Computed values

Calculations on the gas-phase dissociative ionization e⁻ + SeCl(SMe) → Se(SMe)⁺ + Cl + 2 e⁻ with r2SCAN-D4//ωB97X-D3(BJ) (remark: not checked against measurements) yield a thermochemical threshold energy at 0 K of 10.88 eV.

With PBE0-D3(BJ)//ωB97X-D3(BJ), we obtain for the gas-phase ion-pair formation e⁻ + SiMe(NMe2)2 → Si(NMe2)2⁺ + CH3⁻ + e⁻ (remark: not checked against measurements) a thermochemical threshold energy at 0 K of 9.28 eV.

With ωB97M-V//ωB97X-D3(BJ), we obtain for the gas-phase dissociative ionization e⁻ + Hdmap → (CH3)2NCH2C(CH3)OH⁺ (rearranged) + H + 2 e⁻ (parent molecule: 1-dimethylamino-2-propanol) a thermochemical threshold energy at 0 K of 8.73 eV.

With CCSD(T)//ωB97X-D3(BJ), we obtain for the gas-phase dissociative electron attachment e⁻ + c-C4H6F2 → C4H6F (SMILES F[C]1CCC1) + F⁻ (parent molecule: 1,1-difluorocyclobutane) (remark: not checked against measurements) a thermochemical threshold energy at 0 K of 1.90 eV.

Calculations on the gas-phase dissociative ionization e⁻ + ZrCl3(OMe) → ZrCl3⁺ + OCH3 + 2 e⁻ with CCSD(T)//ωB97X-D3(BJ) (remark: not checked against measurements) yield a thermochemical threshold energy at 0 K of 13.00 eV.

Calculations on dissociative electron ionisation of an isolated GeO$_2$ molecule into GeO⁺, atomic oxygen and 2 outgoing electrons with ωB97M-V//ωB97X-D3(BJ) (remark: not checked against measurements; unsure, as CCSD(T) disagrees) yield a thermochemical threshold energy at 0 K of 13.49 eV.

With B2GP-PLYP-D3(BJ)//ωB97X-D3(BJ), we obtain for the gas-phase dissociative ionization e⁻ + In(MeCp)Me2 → InMe2 + MeCp⁺ + 2 e⁻ (remark: not checked against measurements; a ground state's spin is unsure) a thermochemical threshold energy at 0 K of 10.50 eV.

With ωB97M-V//ωB97X-D3(BJ), we obtain for the electron-impact fragmentation of YI$_2$(OH) gas into the positive ion YI$_2$⁺ and the negative ion OH⁻ (remark: not checked against measurements) a thermochemical threshold energy at 0 K of 10.46 eV.

Calculations on the gas-phase dissociative electron attachment e⁻ + HfCl3(OMe) → HfCl3 + OCH3⁻ with B2GP-PLYP-D3(BJ)//ωB97X-D3(BJ) (remark: not checked against measurements) yield a thermochemical threshold energy at 0 K of 3.98 eV.

With B2GP-PLYP-D3(BJ)//ωB97X-D3(BJ), we obtain for the ionizing electron–SeCl(NCO) collision in the gas phase that yields the SeCl cation, a neutral NCO fragment and 2 free electrons (remark: not checked against measurements) a thermochemical threshold energy at 0 K of 11.82 eV.

Calculations on the gas-phase dissociative ionization e⁻ + MoCl4(PMe3) → MoCl4 + PMe3⁺ + 2 e⁻ with ωB97M-V//ωB97X-D3(BJ) (remark: not checked against measurements) yield a thermochemical threshold energy at 0 K of 9.23 eV.

Calculations on the reaction ZrCl(NH$_2$)$_3$(g) + e⁻ → Zr(NH$_2$)$_3$⁻(g) + Cl(g) with PBE0-D3(BJ)//ωB97X-D3(BJ) (remark: not checked against measurements) yield a thermochemical threshold energy at 0 K of 5.14 eV.